{"formula": "CaMg5Se6", "sg": "C2/m", "xc": "PBEsol", "heat of formation [eV atom⁻¹]": -1.38}
{"formula": "Rb3KAg2Sb2", "sg": "Pm", "case": "Ge substituting for Sb (site 2 of 2), 1 in 8", "xc": "SevenNet-l3i5 (machine-learned potential)", "ΔE_sub [eV]": 1.51}